First-principles data

Ba3NiIr (R3m), (0001) surface / r²SCAN+rVV10 / surface energy σ: 0.35 J/m^2
triclinic AcThB$_2$C$_2$ (P-1, no. 2), (010) face / DFT (r2SCAN) / surface energy σ: 1.29 J/m^2
triclinic LiMo$_6$S$_8$ (P1, no. 1), (100) face / DFT (r2SCAN) / surface energy σ: 0.45 J/m^2
hexagonal BaSi$_2$ (P6/mmm, no. 191), (0001) face / DFT (PBE) / surface energy σ: 0.84 J/m^2
hexagonal BaPt (P6$_3$/mmc, no. 194), (10-12) face / DFT (PBE) / surface energy σ: 0.60 J/m^2
orthorhombic Ba$_3$AsO (Pnma, no. 62), (100) face / r²SCAN+rVV10 / surface energy σ: 0.31 J/m^2
cubic antiperovskite Ca$_3$SiO, (211) face / DFT (r2SCAN) / surface energy σ: 1.06 J/m^2
orthorhombic CsTlF$_2$ (Pmmn, no. 59), (111) face / r²SCAN+rVV10 / surface energy σ: 0.28 J/m^2
cubic NbRhSn (F-43m, no. 216), (111) face / r²SCAN+rVV10 (remark: may be polar) / surface energy σ: 2.25 J/m^2
rhombohedral NbBS (R-3m, no. 166), (0001) face / DFT (r2SCAN) / surface energy σ: 0.04 J/m^2
orthorhombic BaY$_4$Ga$_5$ (Cmcm, no. 63), (010) face / DFT (PBE) / surface energy σ: 0.17 J/m^2
Zr$_2$TlC MAX phase, (0001) face / r²SCAN+rVV10 / surface energy σ: 1.90 J/m^2
hexagonal ScAuSi (P-6m2, no. 187), (0001) face / DFT (PBE) / surface energy σ: 1.26 J/m^2
tetragonal BaRhGe$_3$ (I4mm, no. 107), (112) face / DFT (PBE) / surface energy σ: 0.77 J/m^2
orthorhombic MgPtAu (Pnma, no. 62), (001) face / DFT (r2SCAN) / surface energy σ: 1.34 J/m^2
tetragonal CuReO$_4$ (I-4, no. 82), (100) face / r²SCAN+rVV10 / surface energy σ: 0.32 J/m^2
monoclinic BaPb$_2$O$_5$ (C2/c, no. 15), (100) face / r²SCAN+rVV10 / surface energy σ: 0.62 J/m^2
orthorhombic La$_4$NiN (Cmcm, no. 63), (010) face, treated as non-magnetic / DFT (r2SCAN) / surface energy σ: 0.58 J/m^2
B2 ZrRu, (211) face / DFT (PBE) / surface energy σ: 2.22 J/m^2
4H-SnS$_2$, (10-13) face / r²SCAN+rVV10 / surface energy σ: 0.56 J/m^2
cubic BaAu (Pm-3m, no. 221), (221) face / DFT (PBE) / surface energy σ: 0.42 J/m^2
tetragonal ThGeSe (I4/mmm, no. 139), (001) face / r²SCAN+rVV10 / surface energy σ: 0.60 J/m^2
rhombohedral TaV (R-3m, no. 166), (0001) face / r²SCAN+rVV10 / surface energy σ: 3.14 J/m^2
orthorhombic BaNiN (Pbcm, no. 57), (120) face / DFT (r2SCAN) / surface energy σ: 0.84 J/m^2